One Xe atom in low-density SiO2 glass (at the saddle point of the hop through one cell's limiting aperture, a ring window of 8 Si and 8 O atoms, centered 2.7 Å from the closest atom of the undeformed glass, nearest contact Xe–O 3.03 Å) was studied in r2SCAN+rVV10 (remark: the glass is a bond-switching model), where its highest harmonic frequency of the guest (host atoms fixed) equals 110 cm-1 and its 2nd highest harmonic frequency of the guest (host atoms fixed) equals 70 cm-1.